Calculated properties

At the G0W0@ωB97X-D3(BJ)//ωB97X-D3(BJ) level, gaseous Co(tBu-dad) (name: (1,4-di-tert-butyl-1,4-diazabutadiene)cobalt) (remark: not checked against measurements; a ground state's spin is unsure) shows a binding energy of occupied level 37, counted from the highest, with levels of like energy grouped of 25.0 eV, a binding energy of occupied level 38, counted from the highest, with levels of like energy grouped of 26.9 eV, a binding energy of occupied level 39, counted from the highest, with levels of like energy grouped of 27.2 eV, a binding energy of occupied level 40, counted from the highest, with levels of like energy grouped of 27.6 eV and a binding energy of occupied level 41, counted from the highest, with levels of like energy grouped of 27.9 eV.